Calculated properties

zinc-blende SiGe, Ge vacancy, an ordered alloy, charge -1, spin 1/2, about Cs symmetry, nucleus: Ge with 4 Si at 2.40 to 2.42 Å, 6.26 Å from the atom with the most spin / PBEsol on HSE06 geometries (remark: a lower, rearranged state exists; the state is in doubt; the ground state is unsure; the isotropic part lacks core polarization) / ⁷³Ge Fermi contact hyperfine interaction: -3.22 MHz / b(⁷³Ge) (hyperfine tensor with A∥ = a + 2b): -0.89 MHz